H interface diffusion at the Cu(111) ∥ α-Al$_{2}$O$_{3}$(0001) CSL interface (Al-terminated), coincidence-site match of 13:4 surface cells, θ = 13.9°, Al$_{2}$O$_{3}$ strain -4.2%, -4.2%; RPBE (remark: the same calculation in r2SCAN missed its lab check; an idealized interface; the cell's two interfaces act on each other across the thin layer); E(substitutional H) − E(most stable H state there): 0.00 eV; ΔE(H_i) relative to the most stable H state there: 0.29 eV